First-principles data

HSE06@PBE gives PbCdSe2 in R3m (at 4 GPa) a calculated smallest direct gap of 2.070 eV.
PBE0@PBE predicts that ordered MoS0.25Se1.75 in P3m1, no. 156 has a calculated smallest direct gap of 2.117 eV.
GGA-PBE predicts that a two-dimensional crystal of TiS2 (titanium disulphide) (on the lattice of HfS2) has a calculated smallest direct gap of 0.614 eV.
HSE predicts that ordered AlP0.5Sb0.5 in P3m1, no. 156 (on the lattice of Al2AsSb) has a calculated smallest direct gap of 0.741 eV.
HSE06@PBE predicts that MgSnP2 in I-42d has a calculated smallest direct gap of 1.901 eV.
In the lab, BaTiO3 (P4mm) shows a smallest direct gap of 3.05 eV (298 K, optical absorption). GGA-PBE gives BaTiO3 in Amm2 a calculated smallest direct gap of 2.547 eV.
GGA-PBEsol predicts that B12CaSi in P4/mmm, no. 123 (remark: doubtful: the gap is so narrow that the bands may be crossed or inverted) has a calculated smallest direct gap of 0.087 eV.
Experimentally, Ga0.6Al0.4As (alloy, F-43m) has a band gap of 1.92 eV (film, 296 K, band-edge photoluminescence peak energy, composition by AES). HSE predicts that ordered Ga0.6Al0.4As in R3m, no. 160 has a calculated smallest direct gap of 1.762 eV.
B3LYP gives Ge4PbSi3 in Amm2, no. 38 (remark: doubtful: the k-mesh, or the interpolation on it, may be too coarse) a calculated smallest direct gap of 0.605 eV.
HSE06@PBE predicts that Mo3S6Se2W in Cm, no. 8 (at 6 GPa) has a calculated smallest direct gap of 1.873 eV.
Measurements on unstrained In0.5Ga0.5P (alloy, F-43m) find a band gap of 1.92 eV (298 K, totally disordered alloy, near 1:1 Ga:In). GW (G₀W₀@PBE) predicts that CuAu-ordered In0.5Ga0.5P (+1.5% uniaxial strain along [110]) has a calculated smallest direct gap of 1.616 eV.
GW (G₀W₀@PBEsol) predicts that Cd2S3SeZn2 in P3m1, no. 156 has a calculated smallest direct gap of 2.105 eV.